Simulation summary

DFT (r2SCAN) gives hexagonal Hf4AlSnC2 (P-6m2) a Hf 5d electron count per atom (filled states) of 3.0, a DOS-weighted average of E − EF over occupied Hf 5d states of -2.99 eV, an Al 3p electron count per atom (filled states) of 2.2, a DOS-weighted average of E − EF over occupied Al 3p states of -2.31 eV, a Sn 5s electron count per atom (filled states) of 1.4 and a DOS-weighted average of E − EF over occupied Sn 5s states of -7.88 eV.
r2SCAN+rVV10 shifted to the HSE06 gap gives thiourea (CH4N2S) (Pnma) a na(589 nm) of 1.70, a nb(589 nm) of 1.91 and a refractive index at 589 nm for light polarized along c of 1.95.
DFT (r2SCAN) gives tetragonal Sc3AgC (I4/mcm) a zz component of the Ag electric-field-gradient tensor in its principal axis system of -0.36 ×10²¹ V/m², a η of the EFG at Ag of 0.00 and a zz component of the C electric-field-gradient tensor in its principal axis system of 0.02 ×10²¹ V/m².
DFT (r2SCAN) gives rhombohedral LaPd4Ga2Al (R-3m) a volume of 17.7 Å^3/atom.